Computed values

At the DFT-HSE06 level, VCuFrF₆ (Imma) shows a theoretical band gap of 2.78 eV. According to DFT-HSE06, PtYP (P6̄m2) has a theoretical band gap of 0.00 eV. According to DFT-r2SCAN, InNbS2 (P-6m2) has a resistivity times mean free path along worst axis of 37.6 ×10⁻¹⁶ Ω m². At the r2SCAN+rVV10 level, AgRb₅PoO₂ (P4/mmm) shows a mean Bader basin volume (Rb) of 29.6 Å³, a mean Bader basin volume (Ag) of 36.5 Å³, a mean Bader basin volume (Po) of 65.4 Å³ and a mean Bader basin volume (O) of 17.9 Å³. At the DFT-r2SCAN level, Ga₂MgGe (P4/mmm) shows a states at the Fermi level of 0.37 per eV per atom. According to DFT-HSE06, Cu₃BiSe₄ (Pmn2₁) has a theoretical band gap of 0.00 eV. At the DFT-r2SCAN level, C₁₂H₁₀Hg (P2₁/c) shows a r2SCAN gap without the coupling of 4.02 eV. At the DFT-r2SCAN level, Ta₂ScSr₃O₉ (P3̄m1) shows a colour CIELAB (L*) of 26, a colour CIELAB (a*) of 4, a colour CIELAB (b*) of -12 and a colour CIELAB (C*) of 13. According to DFT-r2SCAN, Au₃Cu₂ (I4/mmm) has a reflectance (450 nm) of 51 %, a reflectance (550 nm) of 62 %, a reflectance (633 nm) of 71 % and a reflectance (650 nm) of 74 %. At the r2SCAN+rVV10 level, rutile-type CaBr2 (P42/mnm) shows a field gradient Vzz (Ca) of -0.52 ×10²¹ V/m², a field gradient's asymmetry (Ca) of 0.50, a quadrupole coupling size (Ca) of 0.508 MHz, a highest NQR line (Ca) of 0.106 MHz, a field gradient Vzz (Br) of -10.7 ×10²¹ V/m² and a field gradient's asymmetry (Br) of 0.48. According to DFT-r2SCAN, Ni₃SrAs₂ (C2/m) has an elastic constant (C46) of 1.0 GPa. According to r2SCAN+rVV10, NdTl₂KBr₆ (R3) has an electron mass (in the ab plane) of 2.5 m_e and an electron mass (along c) of 1.7 m_e. At the r2SCAN+rVV10 level, Ba₂SiSe₄ (P2₁/m) shows a field gradient Vzz (Si) of -0.60 ×10²¹ V/m² and a field gradient's asymmetry (Si) of 0.90. According to DFT-r2SCAN, Au₄CaSi₂ (Cmmm) has a wavelength (dip in reflectance) of 520 nm and a reflectance (dip in reflectance) of 46 %. According to DFT-HSE06, US₄I (P1̄) has a theoretical band gap of 0.16 eV. According to DFT-r2SCAN, AlIr₄Mg₂Si₃ (P4̄m2) has a formation energy of -0.75 eV/atom. At the DFT-r2SCAN level, Y4MgPd5 (P4/mmm) (remark: metallic, and in good metals electrons carry most of the heat) shows a bulk over shear modulus of 2.63, a longitudinal sound speed of 4.43 km/s, a transverse sound speed of 2.23 km/s, a mean sound speed of 2.50 km/s, a Debye temperature of 272 K and a minimum lattice thermal conductivity of 0.66 W/(m K). At the DFT-r2SCAN level, delafossite ScAgO₂ shows a mean Bader charge (Ag) of 0.52 e, a mean Bader charge (Sc) of 2.09 e and a mean Bader charge (O) of -1.31 e. At the r2SCAN+U level, CrMnAsO₆ (P4₂nm) shows a field gradient Vzz (Mn) of -0.82 ×10²¹ V/m², a field gradient's asymmetry (Mn) of 0.87, a quadrupole coupling size (Mn) of 6.51 MHz, a highest NQR line (Mn) of 1.76 MHz, a field gradient Vzz (Cr) of 0.67 ×10²¹ V/m² and a field gradient's asymmetry (Cr) of 0.64. According to DFT-r2SCAN, Zn₃Co₁₃ (Amm2) has a nearest neighbours (Co–Co) of 2.37 Å and a nearest neighbours (Co–Zn) of 2.47 Å. At the DFT-r2SCAN level, BaPd2Au (R-3m) shows a formation energy of -0.63 eV/atom. According to DFT-r2SCAN, ZnMn₂Cr (Fm3̄m) has a colour CIELAB (L*) of 68, a colour CIELAB (a*) of -7, a colour CIELAB (b*) of -6 and a colour CIELAB (C*) of 9. At the r2SCAN+rVV10 shifted to the HSE06 gap level, VRaRbS₄ (P2₁/m) shows a refractive index at long wavelengths of 2.27, an electronic permittivity of 5.14, a refractive index at 589 nm of 2.48, a birefringence at long wavelengths of 0.105, a birefringence at 589 nm of 0.166 and an onset of direct absorption at 1 per μm of 2.71 eV. According to r2SCAN+rVV10, TiCr₂Tl₂Se₆ (C2/m) has an electron mass (along b) of 1.0 m_e, an electron mass (at 3° from the normal to the ab plane) of 2.0 m_e and an electron mass (at 3° from a) of 3.7 m_e.